First-principles data

At the r2SCAN ΔSCF on r2SCAN+rVV10 geometries level, a surface Ti atom (bonded to 5 N, and to C of the adsorbate; 0.1 Å above the adsorbate-free surface's top heavy atom) beside the adsorbed product of the step GaEt3 → GaEt2* + Et* on clean TiN(100) surface (θ = 0.86 nm⁻²) (remark: its lab check passed, but had no case like this; its calibration, in a metal, may not carry over; the product may have lower forms) shows a Ti 2p3/2 BE (vs. E_F, one-point calibration to experiment) of 455.10 eV.